Simulation summary

PET-MAD-S 1.6 (machine-learned potential) predicts that BN (boron nitride) (space group P-6m2, no. 187) (remark: doubtful: it includes the strain energy of another functional's geometry) has an energy per atom referenced to the P63/mmc structure of -6.51 meV atom⁻¹.